Simulation summary

Cu2CdSiSe3Te (Cm, no. 8), (010) face, 4.1 Å film
functional: hybrid DFT (HSE06)
theoretical smallest direct gap: 2.525 eV

Sc3RuRh2Ga3 (P-62m, no. 189)
functional: PET-OMat-S (machine-learned potential)
formation energy: -0.8 eV/atom

Mo2Mn2VCo (C2/m, no. 12)
functional: hybrid DFT (HSE06)
theoretical band gap: 0.0 eV

BaTiV2O8 (P-3m1), (10-10) surface, 4.8 Å film
functional: r2SCAN+D3(BJ)
ionization energy: 4.2 eV

Ni4Cu3Al (Pmm2, no. 25), Hg dopant on an Al site, 1 in 4
functional: DFT (r2SCAN)
substitution energy: 2.4 eV

A-type lanthanum oxide, (10-11) face, 8.9 Å film
functional: PBEsol+D3
ionization energy: 2.1 eV

Hf2Ir5Pt (Pbam), neutral H interstitial, 32-atom cell, from the pure elements
functional: vdW-DF-C09
remark: doubtful: it includes the strain energy of another functional's geometry
formation energy: -0.1 eV

KHTeOF4 (P21, no. 4)
functional: r2SCAN0
theoretical widest gap near the Fermi level: 7.814 eV
theoretical gap between filled and empty levels: 7.814 eV

Pb2CGe (R3m, no. 160)
functional: PET-MAD-S 1.6 (machine-learned potential)
bulk modulus: 54 GPa

NaLiZnTe2 (P3m1, no. 156), (11-20) face, 13.3 Å film
functional: DFT (PBEsol)
ionization energy: 4.8 eV

Mg2Pt6B (Fm-3m, no. 225), neutral antisite Mg on the Pt sublattice, 36-atom cell, from the pure elements
functional: DFT (PBEsol)
formation energy: -0.8 eV

K2Rb3AuO2Te (Pmm2, no. 25)
functional: DFT (PBEsol)
shear modulus (Hill average): 10.52 GPa
Young's modulus (Hill average): 27.36 GPa
highest zone-centre vibration of the computed cell: 588.1 cm⁻¹
energy of mixing from K5AuO2Te and Rb5AuO2Te in the P4/mmm structure: 7.298 meV/atom
Poisson's ratio (Hill average): 0.300
longitudinal speed of sound in a polycrystal: 3.019 km/s